C15 PrMg2(111) on cubic DyH2(111) was studied in r2SCAN+rVV10, where its work of separation per unit area equals 1.56 J/m2, its shortest interfacial contact distance equals 2.17 Å and its contact potential across the interface equals 0.33 eV. Within r2SCAN+rVV10, Sn(100) on Ta2B(101) (CuAl2 structure) is found to have an interface separation energy of 3.02 J/m2, a work of adhesion (capped at twice the metal surface energy) of 1.19 J/m2, a wetting angle of 0 deg and a film–substrate separation of 1.94 Å. Within r2SCAN+rVV10, the Re(0001)–Si-terminated La2SiO5(010) interface (remark: this method failed a lab check: a work of adhesion's change between two substrates) is found to have an interface separation energy of 1.11 J/m2, a work of adhesion (capped at twice the metal surface energy) of 1.11 J/m2 and a wetting angle of 131 deg. Within r2SCAN+rVV10, the Na(110)–Nb-terminated NbB2(0001) interface is found to have an interface separation energy of 1.44 J/m2, a work of adhesion (capped at twice the metal surface energy) of 0.53 J/m2, a wetting angle of 0 deg and a film–substrate separation of 2.88 Å. Within r2SCAN+rVV10, tetragonal ZrSiS(001) on rhombohedral SrCeN2(10-14) (remark: this method failed a lab check: work of separation) is found to have a work of separation per unit area of 0.92 J/m2. Cc Cu2GeSe3(010) on R-3 TiNb3O6(10-11) was studied in r2SCAN+rVV10, where its work of separation per unit area equals 0.90 J/m2, its shortest interfacial contact distance equals 1.86 Å and its interface dipole equals 0.89 eV. the Cr(110)–Ta2C(01−11) interface was studied in r2SCAN+rVV10, where its interface separation energy equals 3.93 J/m2, its work of adhesion (capped at twice the metal surface energy) equals 3.93 J/m2, its wetting angle equals 75 deg and its film–substrate separation equals 2.15 Å. Within r2SCAN+rVV10, the La(111)–NbB(010) interface is found to have an interface separation energy of 3.06 J/m2, a work of adhesion (capped at twice the metal surface energy) of 1.70 J/m2, a wetting angle of 0 deg and a film–substrate separation of 2.38 Å. tetragonal Ga2AsP(100) [zincblende (110)] on tetragonal CuGaSe2(110) was studied in r2SCAN+rVV10, where its work of separation per unit interface area equals 1.56 J/m2, its shortest interfacial contact distance equals 2.21 Å and its interface dipole equals -0.04 eV. tetragonal Ni3P(100) on tetragonal CrO2(100) was studied in r2SCAN+rVV10, where its work of separation per unit area equals 2.14 J/m2, its shortest interfacial contact distance equals 1.85 Å and its contact potential across the interface equals -1.68 eV. P-421m BaSe3(001) on Ia-3 Lu2O3(100) was studied in r2SCAN+rVV10, where its work of separation per unit area equals 0.98 J/m2, its shortest interfacial contact distance equals 1.82 Å and its interface dipole equals 0.65 eV. monoclinic HfS3(001) on tetragonal InGaSb2(112) [zincblende (110)] was studied in r2SCAN+rVV10, where its work of separation per unit area equals 0.23 J/m2, its shortest interfacial contact distance equals 3.60 Å and its interface dipole equals 0.09 eV. orthorhombic ScAlN2(010) [wurtzite (10-10)] on InSe(0001) [P-6m2] was studied in r2SCAN+rVV10, where its work of separation per unit area equals 0.58 J/m2, its shortest interfacial contact distance equals 3.09 Å and its interface dipole equals -0.61 eV. R-3m KLaTe2(0001) on Cmcm La3TaO7(110) was studied in r2SCAN+rVV10, where its work of separation per unit area equals 1.23 J/m2, its shortest interfacial contact distance equals 2.52 Å and its interface dipole equals -0.96 eV. Within r2SCAN+rVV10, hexagonal NbB2(10-11) on orthorhombic TiGe2(010) is found to have a work of separation per unit area of 2.25 J/m2, a shortest interfacial contact distance of 2.17 Å and a contact potential across the interface of -0.24 eV. Within r2SCAN+rVV10, the Fe(110)–TaSi2(10−11) interface (remark: this method failed its lab check) is found to have an interface separation energy of 3.76 J/m2, a work of adhesion (capped at twice the metal surface energy) of 3.76 J/m2 and a wetting angle of 71 deg. Within r2SCAN+rVV10, cubic MgAu(110) on orthorhombic KNbO3(010) (remark: this method failed a lab check: work of separation) is found to have a work of separation per unit area of 1.34 J/m2. Within r2SCAN+rVV10, γ′-Cu3Al(100) on orthorhombic GdAlO3(110) (remark: this method failed a lab check: work of separation) is found to have a work of separation per unit area of 1.31 J/m2. Within r2SCAN+rVV10, trigonal Ta2C(01-11) on rhombohedral CuAlO2(01-12) (remark: this method failed a lab check: work of separation) is found to have a work of separation per unit area of 1.85 J/m2. Pm-3m RuAl(110) on P-3m1 Nd2O3(0001) was studied in r2SCAN+rVV10 (remark: this method failed a lab check: work of separation), where its work of separation per unit area equals 1.38 J/m2. rhombohedral NaInS2(10-14) on cubic ZnSe(110) was studied in r2SCAN+rVV10, where its work of separation per unit area equals 0.46 J/m2, its shortest interfacial contact distance equals 2.44 Å and its interface dipole equals -1.25 eV. cubic ZnSe(110) on tetragonal AgInS2(110) was studied in r2SCAN+rVV10, where its work of separation per unit interface area equals 1.10 J/m2, its shortest interfacial contact distance equals 2.29 Å and its interface dipole equals -0.14 eV. cubic GaSb(110) on cubic ZnS(110) was studied in r2SCAN+rVV10, where its work of separation per unit area equals 0.38 J/m2, its shortest interfacial contact distance equals 2.40 Å and its interface dipole equals -0.36 eV. Within r2SCAN+rVV10, hexagonal InN(11-20) on orthorhombic Mg2SiO4(101) is found to have a work of separation per unit area of 1.71 J/m2, a shortest interfacial contact distance of 1.98 Å and an interface dipole of 1.53 eV. Within r2SCAN+rVV10, P63/mmc Zr2InN(0001) on R-3m Bi2Te3(0001) (remark: this method failed a lab check: work of separation) is found to have a work of separation per unit area of 2.22 J/m2. Within r2SCAN+rVV10, tetragonal CoSn2(110) on tetragonal BiOF(001) (remark: this method failed a lab check: work of separation) is found to have a work of separation per unit area of 0.42 J/m2. Within r2SCAN+rVV10, the Cu(001)–bixbyite-structured In2O3(110) interface (remark: this method failed a lab check: a work of adhesion's change between two substrates) is found to have an interface separation energy of 1.67 J/m2, a work of adhesion (capped at twice the metal surface energy) of 1.67 J/m2 and a wetting angle of 100 deg. rhombohedral PdCoO2(01-12) on wurtz-stannite Cu2HgSiSe4(010) was studied in r2SCAN+rVV10 (remark: this method failed a lab check: work of separation), where its work of separation per unit area equals 0.69 J/m2. hexagonal Ru(10-11) on zircon-type ZrSiO4(110) was studied in r2SCAN+rVV10 (remark: this method failed a lab check: work of separation), where its work of separation per unit area equals 1.46 J/m2. Within r2SCAN+rVV10, hexagonal CrSb(0001) on chalcopyrite AgGaTe2(110) (remark: this method failed a lab check: work of separation) is found to have a work of separation per unit area of 1.49 J/m2. Within r2SCAN+rVV10, double-layer SnI2 is found to have a separation energy per unit area of 0.185 J/m2, an interlayer shear stiffness of 8.8 GPa/nm and an interlayer gap measured between outermost atom centers of 3.326 Å. Within r2SCAN+rVV10, the Mo(110)–YSi(111) interface is found to have an interface separation energy of 3.25 J/m2, a work of adhesion (capped at twice the metal surface energy) of 3.25 J/m2, a wetting angle of 92 deg and a film–substrate separation of 1.94 Å.